DFT results

When a pair made of Li incorporated on the Zn sublattice and Al incorporated on the Zn sublattice in InGaZnO<sub>4</sub> (indium gallium zinc oxide) (P2/m) (cation-ordered cell, M = 1 μB at charge +1, M = 0 μB at charge 0) is calculated with HISS + one-dimensional multiphonon theory with HSE06 coupling (remark: other routes probably dominate; such values missed their lab check badly, and real capture can be far faster), the direct NMP electron capture cross section, 300 K, charge state +1 is 2e-22 cm².

We ran DD-r2SCAN + one-dimensional multiphonon theory with HSE06 coupling on Ge incorporated on the Y sublattice in C-type Y<sub>2</sub>O<sub>3</sub> (6-coordinate Y site, mean Y–O bond length 2.28 Å, spin-only moments 1 μB (charge 0) and 0 μB (charge -1)) (remark: one charge is never the lowest (negative U); one vibration describes it poorly; such values missed their lab check badly, and real capture can be far faster) and found that its direct NMP electron capture cross section, 300 K, charge state 0 is 2.4e-19 cm².

When Ge on Si's site next to P on Si's site in beta-Si3N4 (P63/m) (net spin 1 μB at charge -2 and 0 μB at charge -3) is calculated with DD-r2SCAN + one-dimensional multiphonon theory with HSE06 coupling (remark: it has rearranged away from the named sites; one charge is never the lowest (negative U); the pair isn't bound at some charges; the repulsion is overstated; such values missed their lab check badly, and real capture can be far faster), the direct NMP electron capture cross section, 300 K, charge state -2 is 7.2e-21 cm².

We ran r2SCAN + one-dimensional multiphonon theory with HSE06 coupling on Rh on Ga's site in zinc-blende GaP (F-43m) (net spin 0 μB at charge +2 and 1 μB at charge +1) (remark: one charge would lose its carrier to a band; such values missed their lab check badly, and real capture can be far faster) and found that its direct NMP hole capture cross section, 300 K, charge state +1 is 5.2e-17 cm².

When a pair made of an O vacancy and Ti incorporated on the Ga sublattice in monoclinic Ga<sub>2</sub>O<sub>3</sub> (mean bond lengths 2.00 Å to the 6 O neighbours of the Ga site and 1.87 Å to the 3 Ga neighbours of the O site, net magnetization 1 μB at charge +2 and 0 μB at charge +1, metastable configuration of charge +2) is calculated with DD-r2SCAN + one-dimensional multiphonon theory with HSE06 coupling (remark: one charge is never the lowest (negative U); the pair isn't bound at some charges; the host also self-traps holes; the repulsion is overstated; such values missed their lab check badly, and real capture can be far faster), the direct NMP hole capture cross section, 300 K, charge state +1 is 7e-23 cm².

When Ni on Al's site in rhombohedral LaAlO3 (R-3c) (net spin 1 μB at charge 0 and 2 μB at charge -1) is calculated with HSE06 + one-dimensional multiphonon theory (remark: from an extrapolated curve; other routes probably dominate; such values missed their lab check badly, and real capture can be far faster), the direct NMP hole capture cross section, 300 K, charge state -1 is 3e-15 cm², the direct NMP hole capture cross section, 150 K, charge state -1 is 4.9e-15 cm², the direct NMP hole capture cross section, 450 K, charge state -1 is 2.3e-15 cm², the direct multiphonon hole capture coefficient at room temperature for the defect in charge state -1 is 2.1e-08 cm³/s and the activation energy of the hole capture cross section near 300 K for charge state -1 is -0.02 eV.

When Al on Si's site next to a vacancy of O in α-quartz SiO2 (P3221) (net spin 0 μB at charge +1 and 1 μB at charge 0, in a metastable form at charge +1) is calculated with HSE06 + one-dimensional multiphonon theory (remark: it has rearranged away from the named sites; one charge is never the lowest (negative U); the carrier changes its orbital on the way; one vibration describes it poorly; depends on where the coupling is taken; such values missed their lab check badly, and real capture can be far faster), the direct NMP hole capture cross section, 300 K, charge state 0 is 2.9e-17 cm², the direct NMP hole capture cross section, 150 K, charge state 0 is 1.6e-17 cm², the direct NMP hole capture cross section, 450 K, charge state 0 is 4.6e-17 cm², the direct multiphonon hole capture coefficient at room temperature for the defect in charge state 0 is 1.7e-10 cm³/s and the activation energy of the hole capture cross section near 300 K for charge state 0 is 0.03 eV.

We ran r2SCAN + one-dimensional multiphonon theory with HSE06 coupling on a pair made of H in an interstitial position and Ti incorporated on the Hf sublattice in monoclinic HfO<sub>2</sub> (P2<sub>1</sub>/c) (spin state with total moment 0 μB for defect charge -1 and 1 μB for defect charge -2, metastable form of the defect at charge -1) (remark: one charge is never the lowest (negative U); the pair isn't bound at some charges; from an extrapolated curve; depends on where the coupling is taken; such values missed their lab check badly, and real capture can be far faster) and found that its direct NMP electron capture cross section, 300 K, charge state -1 is 2e-17 cm².

When Se incorporated on the O sublattice in m-ZrO<sub>2</sub> (3-coordinate O site, mean O–Zr bond length 2.09 Å, spin-only moments 0 μB (charge 0) and 1 μB (charge -1)) is calculated with HSE06 + one-dimensional multiphonon theory (remark: from an extrapolated curve; near or past the s-wave limit, so it only shows fast capture; such values missed their lab check badly, and real capture can be far faster), the direct NMP electron capture cross section, 300 K, charge state 0 is 7.6e-15 cm², the direct NMP electron capture cross section, 150 K, charge state 0 is 6.5e-15 cm², the direct NMP electron capture cross section, 450 K, charge state 0 is 8.9e-15 cm², the electron trapping coefficient at room temperature via direct multiphonon emission, trap charge state 0 prior to capture is 5.1e-08 cm³/s and the apparent activation energy for thermally activated electron capture, from σ<sub>n</sub>(T) near 300 K, capture at charge 0 is 0.01 eV.

We ran DD-r2SCAN + one-dimensional multiphonon theory with HSE06 coupling on Cl incorporated on the O sublattice in sapphire (Al<sub>2</sub>O<sub>3</sub>) (total magnetic moment 1 μB for q = 0 and 0 μB for q = -1) (remark: one charge is never the lowest (negative U); near or past the s-wave limit, so it only shows fast capture; such values missed their lab check badly, and real capture can be far faster) and found that its direct NMP electron capture cross section, 300 K, charge state 0 is 2.4e-13 cm².

When As on Se's site in zinc-blende ZnSe (F-43m) (net spin 0 μB at charge +1 and 1 μB at charge 0) is calculated with HISS + one-dimensional multiphonon theory with HSE06 coupling (remark: a lower electronic state was found; one vibration describes it poorly; such values missed their lab check badly, and real capture can be far faster), the direct NMP hole capture cross section, 300 K, charge state 0 is 6.4e-16 cm².

We ran r2SCAN + one-dimensional multiphonon theory with HSE06 coupling on a pair made of Cd incorporated on the Ga sublattice and Cd incorporated on the Ga sublattice in GaN (gallium nitride) (total magnetic moment 2 μB for q = 0 and 1 μB for q = -1) (remark: from an extrapolated curve; near or past the s-wave limit, so it only shows fast capture; such values missed their lab check badly, and real capture can be far faster) and found that its direct NMP hole capture cross section, 300 K, charge state -1 is 3.1e-13 cm².

When Y on In's site in bixbyite In2O3 (Ia-3) (on the In site with 6 O neighbours at a mean 2.19 Å, net spin 1 μB at charge +1 and 0 μB at charge 0) is calculated with HSE06 + one-dimensional multiphonon theory (remark: other routes probably dominate; such values missed their lab check badly, and real capture can be far faster), the direct NMP electron capture cross section, 300 K, charge state +1 is 7.7e-21 cm², the direct NMP electron capture cross section, 150 K, charge state +1 is 2e-21 cm², the direct NMP electron capture cross section, 450 K, charge state +1 is 1.6e-20 cm², the electron trapping coefficient at room temperature via direct multiphonon emission, trap charge state +1 prior to capture is 1.9e-13 cm³/s and the apparent activation energy for thermally activated electron capture, from σ<sub>n</sub>(T) near 300 K, capture at charge +1 is 0.05 eV.

When Si on C's site next to interstitial F in 4H-SiC (P63mc) (on the hexagonal site of C, net spin 1 μB at charge 0 and 0 μB at charge -1) is calculated with HISS + one-dimensional multiphonon theory with HSE06 coupling (remark: one charge is never the lowest (negative U); from an extrapolated curve; other routes probably dominate; such values missed their lab check badly, and real capture can be far faster), the direct NMP hole capture cross section, 300 K, charge state -1 is 3.2e-15 cm².

When a pair made of interstitial Si and B at a substitutional site in Si (total magnetic moment 1 μB for q = 0 and 0 μB for q = -1) is calculated with DD-r2SCAN + one-dimensional multiphonon theory with HSE06 coupling (remark: one charge is never the lowest (negative U); from an extrapolated curve; other routes probably dominate; such values missed their lab check badly, and real capture can be far faster), the direct NMP hole capture cross section, 300 K, charge state -1 is 6.1e-19 cm².

When interstitial N in BN (F-43m) (total magnetic moment 1 μB for q = 0 and 0 μB for q = -1) is calculated with r2SCAN + one-dimensional multiphonon theory with HSE06 coupling (remark: the carrier changes its orbital on the way; from an extrapolated curve; other routes probably dominate; such values missed their lab check badly, and real capture can be far faster), the direct NMP hole capture cross section, 300 K, charge state -1 is 4.3e-20 cm².